GGA-PBEsol run on CoPt2Ni3Si6 [No. 99], -0.5% isotropic strain within the (001) plane finished: DOS near EF (about ±0.4 eV) = 0.294 states/eV per atom, strain energy Es = 0.630 meV/atom, mean biaxial stress (tension positive) = -1.609 GPa
DFT-LDA run on Cu2NiTi3S8 [No. 166], +0.8% isotropic strain within the (0001) plane finished: DOS near EF (about ±0.4 eV) = 0.485 states/eV per atom, largest on-site spin moment = 0.000 μB
GGA-PBE run on Zr2S3Te [No. 31] (remark: doubtful) finished: DOS near EF (about ±0.4 eV) = 0.361 states/eV per atom
r²SCAN run on HfW2TiO8 [No. 10], (001) in-plane biaxial strain of +2.4%, no out-of-plane cell relaxation finished: DOS near EF (about ±0.4 eV) = 0.571 states/eV per atom, strain energy Es = 20.38 meV/atom, mean biaxial stress (tension positive) = 11.51 GPa
PBE+D3 run on Ga5AlN5P [P3m1] finished: DOS near EF (about ±0.4 eV) = 0.056 states/eV per atom
r²SCAN run on AlB5P6 [No. 38], at p = 1 GPa finished: DOS near EF (about ±0.4 eV) = 0.058 states/eV per atom
GGA-PBEsol run on Sb5GaN4As2 [No. 157], cell parameters taken from In5GaN4As2 finished: DOS near EF (about ±0.4 eV) = 0.484 states/eV per atom
r²SCAN+rVV10 run on CuZn2O3 [P63mc] (remark: doubtful) finished: DOS near EF (about ±0.4 eV) = 0.491 states/eV per atom
WC run on La3TiAl2O9 [No. 123] finished: DOS near EF (about ±0.4 eV) = 0.197 states/eV per atom, DOS spin polarization near EF = 25.86 %, largest on-site spin moment = 0.395 μB
GGA-PBEsol run on Zr3Ti3C2N4 [No. 8], uniaxial [010] strain of +3% finished: DOS near EF (about ±0.4 eV) = 0.339 states/eV per atom, strain energy Es = 12.13 meV/atom, uniaxial stress (tension positive) = 11.90 GPa
GGA-PBEsol run on ReMoO6 [No. 11] finished: DOS near EF (about ±0.4 eV) = 0.172 states/eV per atom
revTPSS run on CuNi2O4 [Fd-3m] (remark: doubtful) finished: DOS near EF (about ±0.4 eV) = 0.482 states/eV per atom, DOS spin polarization near EF = 83.00 %